Computed values

DFT-r2SCAN gives a neutral Ge vacancy in a sheet of GeS (32-atom cell) (remark: doubtful) an ionization energy of 5.53 eV.
DFT-PBEsol predicts that Mg₂SnSiN₄(100) surface in I4̄, tetragonal (11.8 Å slab) has an ionization energy of 5.27 eV.
DFT-PBE gives the (0001) surface of beta-Ge3N4 in P63/m (6.2 Å film) an ionization energy of 6.21 eV.
PBE0 predicts that thortveitite-type cadmium pyrovanadate(110) surface (5.5 Å slab) has an ionization energy of 8.73 eV.
HSE06@PBE gives the (100) surface of indium gallium telluride InGaTe₅ in I4̄, tetragonal (7.9 Å slab) an ionization energy of 5.71 eV.
DFT (LDA) predicts that indium antimonide-I(110) surface (9.1 Å slab) has an ionization energy of 4.74 eV. In the lab, the (110) surface of InSb (F-43m) shows an ionisation energy of 4.77 eV (single crystal, (110) face, photoelectric threshold).
PBEsol+D3 predicts that SnGeO₄(001) surface in I4₁/a, tetragonal (5.5 Å slab) has an ionization energy of 7.63 eV.
DFT (LDA) predicts that a 2D slab of P-gold(I) bromide (layer count 1) has an ionization energy of 5.34 eV.
DFT-PBEsol gives the (11-20) surface of PtSeTe in P3m1 (3.9 Å film) an ionization energy of 4.22 eV.
DFT-PBEsol gives erbium tantalate(100) surface in I4̄m2, tetragonal (8.0 Å slab) an ionization energy of 6.02 eV.
DFT (LDA) predicts that the (010) surface of lanthanum copper indium oxide LaCu₂InO₄ in C2/m, monoclinic (7.3 Å slab) has an ionization energy of 4.68 eV.
LAK predicts that In₅As₄Sb(112̄0) surface in R3m, rhombohedral (8.7 Å slab) has an ionization energy of 5.07 eV.
PBE0@PBE gives lithium thiophosphate(100) surface in I4̄2m, tetragonal (13.9 Å slab) an ionization energy of 6.82 eV.
HSE06@PBE gives AlB₂P₂As(112̄0) surface in P3m1, trigonal (8.7 Å slab) an ionization energy of 5.56 eV.
DFT-PBEsol gives Ba₂PCl(112̄0) surface in R3̄m, rhombohedral (6.8 Å slab) an ionization energy of 2.92 eV.
DFT-PBEsol gives the (0001) surface of indium gallium oxide InGaO₃ in R3̄, rhombohedral (14.3 Å slab) an ionization energy of 6.14 eV.
HSE06@PBE gives Ga₂AlP₂Sb(100) surface in I4̄m2, tetragonal (8.1 Å slab) an ionization energy of 5.10 eV.
DFT-PBEsol gives Ga₂AlBAs₄(112̄0) surface in P3m1, trigonal (5.8 Å slab) an ionization energy of 5.10 eV.
DFT-PBE predicts that the (112̄0) surface of magnesium cadmium telluride MgCdTe₂ in R3m, rhombohedral (4.6 Å slab) has an ionization energy of 5.68 eV.
DFT (LDA) predicts that a 2D slab of Sc₂SeTe₂ in R3̄m, rhombohedral (layer count 1) has an ionization energy of 5.30 eV.
optB86b-vdW gives a sheet of InGaSSe in R3m (1 layer) (remark: doubtful) an ionization energy of 6.06 eV.
DFT-PBEsol gives carbon(101̄1) surface in R3̄, rhombohedral (H-terminated 13.4 Å slab) an ionization energy of 3.84 eV.
DFT-r2SCAN gives Pb₄SnS₂Te₃(112̄0) surface in R3̄m, rhombohedral (8.8 Å slab) an ionization energy of 4.80 eV.
DFT-PBEsol gives a 2D slab of 2H-molybdenum ditelluride (N = 2 layers) an ionization energy of 4.88 eV. Measurements on MoTe2 (P63/mmc) find an ionisation energy of 4.9 eV ((0001) face, photoemission).